1. ordered Mg0.5Hg0.5Te0.25Se0.75 [Pm, #6]: WC conduction-band effective mass 0.10 mₑ
2. Ag2AuVSe4 [P-42m, #111]: DFT (r2SCAN) (remark: doubtful) conduction-band effective mass 3.91 mₑ
3. ordered Sn0.25Si0.75O2 [P3m1, #156]: EV93 conduction-band effective mass 0.73 mₑ
4. SnAt2 [P6_3mc, #186], freestanding sheet, 1L nanosheet: hybrid DFT (HSE06) conduction-band effective mass 0.19 mₑ
5. Cs4Bi2O5 [Cm, #8]: optB88-vdW (remark: doubtful) conduction-band effective mass 1.15 mₑ
6. Mg2GeO4 [Fddd]: rev-vdW-DF2 conduction-band effective mass 0.34 mₑ
7. AlGeTe3 [P-31m, #162]: r²SCAN+D3(BJ) (remark: doubtful) conduction-band effective mass 0.29 mₑ
8. SnHgSe2 [R3m], sheet, 1 layer: rVV10 conduction-band effective mass 0.12 mₑ